DFT (r2SCAN) run on amorphous In-Ga mixed oxide with a molar In-to-Ga ratio of 1:5, O atom (bonded to 1 In and 2 Ga at 1.86 to 2.08 Å), defect-free, quenched sample 6 (remark: such values missed their lab check; a learned potential made the glass) finished: C_Q(¹⁷O) = 5.10 MHz, η_Q = 0.57
DFT (r2SCAN) run on amorphous InGaZnO4, O atom (bonded to 1 In and 2 Ga; 2.58 Å from the defect) at interstitial H (charge +1; as a hydroxyl; nearest metals Zn at 2.6 Å, In at 2.6 Å, Ga at 2.6 Å, In at 2.7 Å and Zn at 2.8 Å) (remark: such values missed their lab check; a learned potential made the glass; includes a lasting rearrangement of the glass) finished: C_Q(¹⁷O) = 5.20 MHz, η_Q = 0.26
HSE06 on r2SCAN geometries run on amorphous In-Ga-Zn oxide (In:Ga:Zn = 1:3:6), O atom (bonded to 4 Zn; 2.60 Å from the defect) at interstitial H (charge -1; as H on metal; nearest metals Zn at 1.7 Å, Ga at 1.9 Å, Zn at 2.1 Å, Ga at 2.4 Å and Zn at 2.9 Å) (remark: such values missed their lab check; a learned potential made the glass; usually not the lowest form at this charge) finished: C_Q(¹⁷O) = 1.47 MHz
DFT (r2SCAN) run on amorphous In2O3, O atom (bonded to 3 In at 2.07 to 2.18 Å), defect-free, quenched sample 5 (remark: such values missed their lab check; a learned potential made the glass) finished: C_Q(¹⁷O) = 5.05 MHz, η_Q = 0.88
LAK on r2SCAN geometries run on amorphous oxide with a metal composition of In:Ga:Zn = 1:2:1, O atom (bonded to 1 In and 2 Ga; to 2 In and 1 Ga without the defect; 3.23 Å from the defect) at an O vacancy (charge +2; the missing O was bonded to 2 In, 1 Ga and 1 Zn; nearest metals Ga at 2.1 Å, In at 2.3 Å, Zn at 2.6 Å, In at 3.1 Å and Zn at 3.3 Å) (remark: such values missed their lab check; a learned potential made the glass) finished: C_Q(¹⁷O) = -4.47 MHz
HSE06 on r2SCAN geometries run on amorphous oxide with a metal composition of In:Ga:Zn = 3:2:1, O atom (bonded to 3 In and 1 Ga at 1.98 to 2.32 Å), defect-free, quenched sample 7 (remark: such values missed their lab check; a learned potential made the glass; the sign means little, as η is near 1) finished: C_Q(¹⁷O) = -2.66 MHz
HSE06 on r2SCAN geometries run on amorphous oxide with a metal composition of In:Ga:Zn = 4:1:1, O atom (bonded to 3 In and 1 Zn at 1.88 to 2.24 Å), defect-free, quenched sample 7 (remark: such values missed their lab check; a learned potential made the glass) finished: C_Q(¹⁷O) = -1.16 MHz
LAK on r2SCAN geometries run on amorphous In-Ga mixed oxide with a molar In-to-Ga ratio of 3:1, O atom (bonded to 4 In; 3.10 Å from the defect) at an O vacancy (charge +2; the missing O was bonded to 3 In; nearest metals In at 2.2 Å, In at 2.3 Å, In at 2.4 Å, Ga at 3.6 Å and Ga at 3.8 Å) (remark: such values missed their lab check; a learned potential made the glass; includes a lasting rearrangement of the glass) finished: C_Q(¹⁷O) = -0.85 MHz
LAK on r2SCAN geometries run on amorphous Ga-Zn mixed oxide with a molar Ga-to-Zn ratio of 1:5, O atom (bonded to 1 Ga and 3 Zn; 3.12 Å from the defect) at an O vacancy (charge +2; the missing O was bonded to 4 Zn; nearest metals Zn at 2.1 Å, Zn at 2.4 Å, Zn at 2.6 Å, Zn at 3.0 Å and Ga at 3.2 Å) (remark: such values missed their lab check; a learned potential made the glass; includes a lasting rearrangement of the glass) finished: C_Q(¹⁷O) = -2.15 MHz
DFT (r2SCAN) run on amorphous In-Ga oxide (In:Ga = 1:1), O atom (bonded to 3 In at 2.06 to 2.14 Å), defect-free, quenched sample 8 (remark: such values missed their lab check; a learned potential made the glass) finished: C_Q(¹⁷O) = 6.02 MHz, η_Q = 0.42
DFT (r2SCAN) run on amorphous Ga-Zn mixed oxide with a molar Ga-to-Zn ratio of 1:2, O atom (bonded to 1 Ga and 3 Zn; 3.88 Å from the defect) at an O vacancy holding two H (charge +2; as one H on metal and a hydroxyl; the missing O was bonded to 2 Ga and 1 Zn; nearest metals Ga at 1.9 Å, Ga at 1.9 Å, Ga at 2.9 Å, Zn at 3.0 Å and Zn at 3.3 Å) (remark: such values missed their lab check; a learned potential made the glass) finished: C_Q(¹⁷O) = 2.18 MHz, η_Q = 0.74
DFT (r2SCAN) run on amorphous In-Zn mixed oxide with a molar In-to-Zn ratio of 1:2, O atom (bonded to 2 In and 1 Zn; to 2 In and 2 Zn without the defect; 2.94 Å from the defect) at interstitial H (charge -1; as a hydroxyl; nearest metals Zn at 2.5 Å, Zn at 2.5 Å, In at 2.7 Å, In at 2.9 Å and Zn at 3.0 Å) (remark: such values missed their lab check; a learned potential made the glass; it may ionize in a larger cell; metals trap two of the electrons, and in HSE06 such forms are almost never as stable as charge +1; includes a lasting rearrangement of the glass) finished: C_Q(¹⁷O) = 3.58 MHz, η_Q = 0.45
LAK on r2SCAN geometries run on amorphous In-Ga-Zn oxide (In:Ga:Zn = 1:3:2), O atom (bonded to 2 Ga and 1 Zn; 3.52 Å from the defect) at an O vacancy (charge 0; the missing O was bonded to 2 Ga and 2 Zn; nearest metals Zn at 1.5 Å, Ga at 1.5 Å, Zn at 2.3 Å, Ga at 2.3 Å and Ga at 3.5 Å) (remark: such values missed their lab check; a learned potential made the glass) finished: C_Q(¹⁷O) = 4.07 MHz
DFT (r2SCAN) run on amorphous Ga-Zn mixed oxide with a molar Ga-to-Zn ratio of 5:1, O atom (bonded to 3 Ga; 2.51 Å from the defect) at an O vacancy with one H 2.8 Å away (charge -1; as H on metal; the missing O was bonded to 3 Ga; the metals nearest to the vacant site are Ga at 1.5 Å, Ga at 1.6 Å, Ga at 2.3 Å, Ga at 2.9 Å and Ga at 3.1 Å) (remark: such values missed their lab check; a learned potential made the glass; metals trap two of the electrons; the sign means little, as η is near 1) finished: C_Q(¹⁷O) = 5.12 MHz, η_Q = 0.96
DFT (r2SCAN) run on amorphous oxide with a metal composition of In:Ga:Zn = 1:4:1, O atom (bonded to 1 In, 1 Ga and 1 Zn; 2.82 Å from the defect) at an O vacancy holding one H (charge +1; as H on metal; the missing O was bonded to 1 In and 2 Ga; nearest metals Ga at 2.1 Å, In at 2.5 Å, Ga at 2.6 Å, Ga at 3.2 Å and Ga at 3.4 Å) (remark: such values missed their lab check; a learned potential made the glass) finished: C_Q(¹⁷O) = 6.32 MHz, η_Q = 0.52
DFT (r2SCAN) run on amorphous In-Ga mixed oxide with a molar In-to-Ga ratio of 2:1, O atom (bonded to 4 In at 2.08 to 2.34 Å), defect-free, quenched sample 5 (remark: such values missed their lab check; a learned potential made the glass; the sign means little, as η is near 1) finished: C_Q(¹⁷O) = 1.69 MHz, η_Q = 0.91